{"compound": "Sn_1 on Pd(100)", "method": "GGA-PBEsol", "distance to the nearest Pd atom (at the easiest hop's saddle) [Å]": 2.50, "height above the clean surface's outermost atom (at the easiest hop's saddle) [Å]": 2.03, "Bader charge (at the easiest hop's saddle) [e]": 0.65, "magnitude of its Hirshfeld spin moment (at the easiest hop's saddle) [μB]": 0.00}